r²SCAN predicts that Ta2Fe3Sn (space group P63/mmc) has an interband imaginary permittivity ε″ at 0.5 eV of 72, an interband imaginary permittivity ε″ at 0.75 eV of 60, an interband imaginary permittivity ε″ at 1 eV of 48, an interband imaginary permittivity ε″ at 1.25 eV of 34, an interband imaginary permittivity ε″ at 1.5 eV of 29 and an interband imaginary permittivity ε″ at 2 eV of 21.

r²SCAN predicts that Ti5Re24 (space group I-43m) has an interband imaginary permittivity ε″ at 3 eV of 27 and an interband imaginary permittivity ε″ at 5 eV of 18.

r²SCAN predicts that trigonal intermetallic Sc2Pt3In (space group P-3m1) has an interband imaginary permittivity ε″ at 0.5 eV of 137, an interband imaginary permittivity ε″ at 0.75 eV of 67, an interband imaginary permittivity ε″ at 1 eV of 33, an interband imaginary permittivity ε″ at 1.25 eV of 17, an interband imaginary permittivity ε″ at 1.5 eV of 10 and an interband imaginary permittivity ε″ at 2 eV of 6.1.

r²SCAN gives orthorhombic intermetallic PdCu3Al2 (space group Fddd) an interband imaginary permittivity ε″ at 0.5 eV of 78, an interband imaginary permittivity ε″ at 0.75 eV of 36, an interband imaginary permittivity ε″ at 1 eV of 36, an interband imaginary permittivity ε″ at 1.25 eV of 27, an interband imaginary permittivity ε″ at 1.5 eV of 17 and an interband imaginary permittivity ε″ at 2 eV of 8.5.